Computed values

rev-vdW-DF2 predicts that O-precovered Ru(0001) (7.9 O per nm²) with adsorbed H2 (periodic surface cell of 1.02 square nanometres) has a nearest-neighbour H_ads–Ru_surf distance of 1.82 Å and a H-H bond length of the adsorbed species of 0.85 Å.